Computed values

With AM05, we obtain for ZrN in P6₃/mmc, No. 194 (+1% uniaxial deformation along [0001], cell otherwise fixed) a density of electronic states g(E) within roughly 0.2 eV on either side of the Fermi level of 0.276 states/eV per atom.

With HSE06@PBE, we obtain for Mg₂CdZnO₄ in P4/mmm, No. 123 (biaxial ε∥ = -2%, (110) plane) a theoretical minimum direct band gap of 3.946 eV.